DFT results

crystal, case, theory, remark, result
alpha-cristobalite SiO2 (101) (fluorine coverage: 4.9 atoms/nm²), "recoil ejection of O from the surface, kick along the outward normal to the O atom, which has 2 O-Si bonds to the surface and lies 1.42 Å below the highest atom, 1.63 nm² cell at 0 K", HSE06 on r2SCAN geometries, not checked against measurements, neutral O removal energy at frozen geometry 9.27 eV
Al2SiO5 in non-crystalline form, "reaction Si-O + H2O → Si-OH + H-O of one molecule with one Si-O bond, at one 1.66 Å bond picked as typical, with the attacked Si bonded to 4 O, and the leaving O to 1 Si and 2 Al at angles of 106° and 116° to the bond", rev-vdW-DF2 on r2SCAN+rVV10 geometries, not checked against measurements; a learned potential made the glass; other bonds change too; the search is unsure in glasses with a metal, pre-reaction complex (PRC) formation energy from the free gas molecule and the empty glass host -0.78 eV
Si–Si bond oxidation in SiH2(OH)-Si(SiH3)3 (Si cluster model) by aqueous HO2⁻, "3 further explicit waters, etchant at 1 mol/L, multistep oxidation", PBE0-D3(BJ)/SMD//B3LYP-D4, this method missed its lab check, "effective activation Gibbs energy at 25 °C (maximum rise above the lowest preceding minimum, reactants included) 45.3 kJ mol⁻¹; log10 of the pseudo-first-order Eyring rate constant per bond in s⁻¹ at 25 °C and 1 mol/L etchant 4.9"
"Ru–Rh pair (neutral atoms, isolated)", "lowest electronic state found, spin-unrestricted", scalar-relativistic CCSD(T), unlike r2SCAN's, Nα − Nβ at R = 0.6 Å 3; Nα − Nβ at R = 0.8 Å 5